Calculated properties

## half-Heusler MgNiSb
anisotropic Eliashberg theory in PBEsol results
anisotropic Eliashberg Tc: 0.0 K